First-principles data

aqueous [Co(C6H5O2)(H2O)4]⁺, octahedral, quartet, ligand bound by 1 phenolic O and 1 phenolic OH, protonated at coordinated phenolic O; ligand, in any protonation state: catecholate | B3LYP-D4/C-PCM with no outer waters | bond length from Co to the ligand's phenolic O: 1.987 Å | bond length from Co to the ligand's phenolic OH: 2.190 Å | shortest Co–O_w bond distance: 2.128 Å | maximum Co–O(water) bond length: 2.158 Å